Computed values

| Crystal | Space group | System | Method | Remark | Result | measured |
|---|---|---|---|---|---|---|
| HgCd2ZnSe4 | I-42m | - | r²SCAN+rVV10 | - | magnetic moment per atom 0.00 μB per atom | - |
| monoclinic SnSiO4 | P21 | - | DFT-r2SCAN | - | crystallographic density D_x 5.00 g cm⁻³; atomisation energy per atom 5.55 eV/atom | - |
| tetragonal BiOI | P4/nmm | - | DFT-r2SCAN | - | magnetic moment per atom 0.00 μB per atom | - |
| monoclinic Cu2InSeS2 | Cc | - | DFT-r2SCAN | - | bulk resistivity at room temperature 36.6 micro-ohm cm | - |
| Li6Zn2In4Ga8Se12S5 | P3m1 | gap: HSE06, wavelength: 589, thickness: 500 | an independent-particle absorption spectrum with spin-orbit coupling (r²SCAN, with HSE06's shift) | - | computed energy of the absorption threshold above the fundamental gap, including spin–orbit interaction 0.14 eV; refractive index at 589 nm including spin-orbit coupling 2.76; double refraction at a wavelength of 589 nm with spin-orbit effects included 0.040 | - |
| LiTi3Pt2O | Fd-3m | - | DFT-r2SCAN | - | modulus of rigidity (G) 71 GPa; Young's modulus (Y) 188 GPa | - |
| rhombohedral NaAlSi3As2 | R3m | temperature: 300 | DFT-HSE06 | - | lattice part of the thermal conductivity parallel to c at room temperature (Boltzmann transport theory, HSE06 hybrid DFT) 1.77 W/m·K | - |
| monoclinic Na2Si2O5 | P21 | - | DFT-r2SCAN | - | enthalpy of formation -2.73 eV/atom | Na2Si2O5 (phase not stated): formation enthalpy = -2398 kJ/mol, or -2.762 eV/atom (298 K) |
| Mg3MnO4 | Pm-3m | temperature: 300 | Boltzmann equation in PET-OMat, on a structure that the potential relaxed and DFT didn't | - | coherence fraction κ_C/κ_L at room temperature (MLIP, BTE) 3.24 %; 4-phonon scattering normalised by total scattering for heat-transporting modes at room temperature (phonon Boltzmann equation, MLFF) 10.2 %; MFP below which phonons contribute 50% of κ_lat at room temperature (ML potential, BTE) 53.4 nm; a-axis lattice thermal conductivity at room temperature (BTE, machine-learned potential) 17.16 W/m·K; κ_L along b at room temperature (BTE, MLIP) 17.16 W/m·K; κ_L along c at room temperature (MLIP-BTE) 17.16 W/m·K | - |
| CaSiAs2 | Pna21 | - | DFT-r2SCAN | - | V/N 24.3 Å3/atom | - |
| cubic Ir6Zn2B (110) surface | Fm-3m | - | DFT-r2SCAN | - | surface energy σ 2.08 J/m^2 | - |
| Mg10N | R-3m | - | DFT-r2SCAN | - | V/N 20.5 Å3/atom | - |
| tetragonal Dy2Ni2PbSb (110) surface | P-4m2 | nonmagnetic calculation | DFT-r2SCAN | - | surface energy σ 1.21 J/m^2 | - |
| orthorhombic K2ReN3 | Cmcm | - | DFT-r2SCAN | - | high-frequency dielectric constant ε_∞ (r2SCAN) 4.61 | - |
| orthorhombic Au2InGaTe4 (010) surface | Pccm | - | DFT-r2SCAN | - | surface energy σ 0.06 J/m^2 | - |
| orthorhombic PtVO4 | Cmmm | temperature: 300 | r²SCAN+U | without scattering by spins | largest eigenvalue of κ_lat (r2SCAN+U, phonon BTE, T = 300 K) 78.54 W/m·K; average κ_L at room temperature without isotope scattering (r2SCAN+U, phonon BTE) 49.90 W/m·K; BTE-calculated LTC along the a axis at room temperature using r2SCAN+U 33.84 W/m·K; lattice thermal conductivity along the b axis at room temperature (BTE, r2SCAN+U) 36.25 W/m·K; phonon thermal conductivity in the c direction at room temperature from the BTE with r2SCAN+U force constants 78.54 W/m·K | - |
| hexagonal CoNiCu2 | P-6m2 | - | DFT-r2SCAN | - | bulk modulus 187 GPa | - |
| monoclinic BaSeF | C2/m | - | r²SCAN, for the best-conducting or the mean polarisation | - | photon energy for an interband contribution of 1 to the imaginary permittivity (light polarized along the best-conducting direction or polarization-averaged) 0.46 eV; lowest plasmon energy for the most conductive or the average polarisation 2.20 eV | - |
| monoclinic TiWO5 | Cm | - | r²SCAN+U | - | bulk modulus 149 GPa | - |
| monoclinic Ca2Ga2TeO8 | C2/m | temperature: 300 | DFT-HSE06 | - | HSE06 BTE lattice thermal conductivity κ_L in the best-conducting direction at room temperature 6.71 W/m·K; average lattice thermal conductivity without isotope scattering at room temperature from the Boltzmann transport equation using HSE06 6.04 W/m·K; fraction of the scattering of heat-carrying phonons arising from four-phonon (4ph) processes in an HSE06 Boltzmann transport calculation at room temperature 4.9 %; mean free path above which phonons carry half of the heat at room temperature (Boltzmann transport, HSE06) 32.0 nm; κ_ph(300 K) along a from HSE06 Boltzmann transport calculations 6.49 W/m·K; κ_lat along the b axis at room temperature from the phonon Boltzmann equation in HSE06 6.71 W/m·K | - |
| tetragonal Sc3Se4 | I4/mmm | - | DFT-r2SCAN | - | enthalpy of formation -1.91 eV/atom | - |
| Bi3V3O11 | R-3 | - | DFT-r2SCAN | - | bulk modulus 86 GPa | - |
| orthorhombic CaCu2O2 | Pnma | - | r²SCAN+U | - | computed bandgap 2.10 eV | - |
| cubic Cu9Al3Si | P-43m | - | DFT-r2SCAN | - | intermediate principal plasma energy normalized to the largest 1; solar absorptance α_s (flat surface) 32 %; light transmittance τ_v of a layer of thickness 10 nm under daylight illumination 20 %; −ε′/ε″ (633 nm) 0.41; R(633 nm) 65 %; difference in reflectivity between polarization directions at a wavelength of 633 nm 0 points | - |